Computed values

With r2SCAN with semicore states, we obtain for an O atom (bonded to 2 In and 2 Zn at 1.96 to 2.17 Å) in low-density non-crystalline InGaZnO$_{4}$ (mass density 5.53 g/cm³) (defect-free, quenched sample 1) (remark: such values missed their lab check; a learned potential made the glass) a ¹⁷O QCC (C_Q) of 3.24 MHz.